Computed values

With WC, we obtain for CuPt-ordered In0.5Ga0.5Sb (space group R3m, no. 160) a bulk modulus of 46 GPa.